DFT results

compound; symmetry; system; method; remark; result
Si7C; I-42m, #121; -; Tersoff (force field); -; mean atomic volume 16.9 Å³ per atom
Mo2S3Te; Pmc21; sheet, 2 layers; rVV10; doubtful; electron affinity (EA) 5.65 eV